DFT results

| Compound | Space group | System | Functional | Remark | Result |
|---|---|---|---|---|---|
| NiPt₂Ge₄(112̄0) surface | R3̄m | t_film = 5.9 Å | DFT-PBEsol | - | electronic DOS in a window of about ±0.2 eV centered on the Fermi energy 0.509 states/eV per atom |
| BiCoZr₃(100) surface | P2₁/m | t_film = 13.5 Å | optB86b-vdW | doubtful: it includes the strain energy of another functional's geometry | E_surf 1.28 J/m2 |
| ZrHf₂Al₄C₆ | R3m | neutral Zr-on-Hf antisite (Zr(Hf)) (site 1 of 2), 52-atom supercell, referenced to the pure elements | AM05 | doubtful: it includes the strain energy of another functional's geometry | defect formation energy 0.16 eV |
| CuIr₅MoW₅ | Pm | substitutional Ta on the W site (Ta(W)) (site 5 of 5), 1 of 10 replaced | MACE-MPA-0 (machine-learned potential) | - | ΔE_sub -0.59 eV |
| YSc4N5 | C2/m | - | MACE-MPA-0 (machine-learned potential) | - | K_0 179 GPa |
| GeSi₃C₃Sn | P1 | neutral Sn interstitial (Snᵢ), calculated in a cell of 32 atoms | DFT-PBEsol | - | electronic DOS in a window of about ±0.4 eV centered on the Fermi energy 0.161 states/eV per atom |
| CuPS(010) surface | Pnma | t_film = 8.8 Å | DFT-PBEsol | - | E_surf 0.55 J/m2 |
| Mg2PN3 | Cmc21 | Ir substituting for Mg, 1 in 12 | SevenNet-0+D3(BJ) (machine-learned potential) | - | ΔE_sub 5.03 eV |